Relaxed structures from a DFT study of C on O's site next to S on O's site in HfO2 (P21/c)

They can include metastable forms and reference structures, such as a clean host or a free molecule. Learned potentials proposed many of the starting structures, and made any amorphous part.

A periodic cell (CHf48O94S, charge +1, net moment 1 μB), relaxed in r2SCAN:
144
Lattice="-4.2421 10.3633 -5.2226 4.2421 10.3633 5.2226 11.0983 -5.1817 -5.2226" pbc="T T T"
Hf 7.62 7.693 -8.816
O 6.096 6.46 -7.915
O 6.599 3.903 -7.715
O 6.645 9.127 -7.72
O 8.487 1.726 -7.046
O 3.335 6.938 -6.988
O 8.362 7.083 -6.857
Hf -0.007 7.979 -6.767
Hf 5.063 2.808 -6.738
Hf 5.06 7.974 -6.713
Hf 7.294 0.211 -6.318
Hf 2.189 5.388 -6.311
Hf 7.293 5.405 -6.318
Hf 7.295 10.597 -6.287
O 9.035 4.34 -6.066
O -1.065 9.582 -6.087
O 3.96 9.554 -6.058
O 9.058 9.559 -6.088
O 9.032 -0.852 -6.045
O 3.916 4.323 -6.033
O 0.673 11.722 -5.362
O 10.979 -3.822 -5.306
O 5.728 1.345 -5.334
O 10.836 1.358 -5.335
O 0.622 6.497 -5.332
O 5.711 6.508 -5.312
O 10.844 6.515 -5.335
O 10.813 11.646 -5.344
O 5.721 11.714 -5.321
O 1.274 8.943 -5.17
O 6.231 3.853 -5.115
O 6.227 9.024 -5.108
O 8.021 0.868 -4.417
O 2.932 5.986 -4.389
O 8.013 5.995 -4.383
O 2.88 11.172 -4.373
O 8.021 11.2 -4.391
Hf 9.726 -0.183 -4.141
Hf 4.671 4.95 -4.124
Hf 9.765 4.973 -4.141
Hf -0.022 10.141 -4.139
Hf 4.655 10.147 -4.119
Hf 9.749 10.121 -4.149
Hf 9.773 15.321 -4.145
S -2.385 10.513 -3.793
Hf 6.866 2.396 -3.709
Hf 11.971 2.383 -3.702
Hf 1.812 7.49 -3.693
Hf 6.867 7.544 -3.701
Hf 11.989 7.562 -3.692
Hf 6.861 12.741 -3.697
Hf 11.876 12.661 -3.705
Hf 1.806 12.786 -3.683
O 8.607 8.593 -3.455
C -1.753 8.925 -3.538
O -1.618 13.678 -3.489
O 8.588 13.806 -3.452
O 8.603 -1.728 -3.422
O 3.487 3.423 -3.417
O 8.615 3.438 -3.446
O 3.526 8.586 -3.441
O 3.519 13.812 -3.43
O 5.308 1.265 -2.733
O 10.402 1.256 -2.719
O 5.299 6.425 -2.708
O 10.42 6.437 -2.723
O 0.172 6.458 -2.726
O 0.268 11.626 -2.694
O 5.284 11.616 -2.713
O 10.361 11.582 -2.706
O 5.307 16.801 -2.731
O 5.809 -1.243 -2.531
O 0.68 3.933 -2.482
O 5.797 3.923 -2.499
O 10.915 3.934 -2.515
O 0.784 9.08 -2.5
O 5.805 9.107 -2.496
O 10.911 9.101 -2.512
O 0.66 14.296 -2.51
O 5.804 14.294 -2.499
O 7.622 1.756 -1.801
O 12.675 1.769 -1.772
O 2.504 6.898 -1.774
O 7.6 6.925 -1.781
O 12.733 6.928 -1.784
O 2.519 12.126 -1.765
O 7.579 12.107 -1.787
O 2.488 17.293 -1.788
O 2.469 1.735 -1.707
Hf -0.881 2.806 -1.512
Hf 4.215 2.811 -1.521
Hf 9.351 2.823 -1.53
Hf -0.888 7.996 -1.528
Hf 4.24 7.978 -1.517
Hf 9.333 7.986 -1.528
Hf -0.905 13.158 -1.508
Hf 4.243 13.172 -1.502
Hf 1.346 0.126 -1.152
Hf 6.49 0.231 -1.148
Hf 1.318 5.399 -1.072
Hf 6.441 5.394 -1.086
Hf 11.559 5.405 -1.094
Hf 1.359 10.596 -1.062
Hf 6.437 10.574 -1.082
Hf 1.318 15.761 -1.093
O 3.048 4.334 -0.814
O 8.173 4.33 -0.826
O 13.288 4.358 -0.846
O 3.076 9.513 -0.827
O 8.177 9.523 -0.832
O 3.052 14.698 -0.817
O 4.856 6.5 -0.097
O 9.983 6.524 -0.112
O 4.868 11.695 -0.095
O 0.17 19.296 0.043
O 0.216 3.881 0.137
O 5.358 3.85 0.113
O 10.484 3.856 0.103
O 0.242 9.031 0.09
O 5.369 9.012 0.108
O 10.48 9.03 0.097
O 0.244 14.194 0.102
O 5.357 14.198 0.128
O 7.173 6.019 0.822
O 12.302 6.049 0.817
O 2.061 11.213 0.83
O 2.053 16.428 0.815
O 2.027 5.999 0.859
O 7.158 11.204 0.85
Hf 3.776 4.952 1.088
Hf 8.92 4.976 1.078
Hf 3.794 10.139 1.08
Hf 8.903 10.15 1.083
Hf 3.777 15.334 1.087
Hf 6.012 7.537 1.514
Hf 11.12 7.564 1.515
Hf 5.995 12.733 1.544
O 2.621 8.61 1.772
O 7.747 8.603 1.769
O 2.624 13.809 1.797
O 4.423 6.433 2.5
O 4.431 11.599 2.509
O 4.938 9.094 2.699
Hf 3.323 7.963 3.682
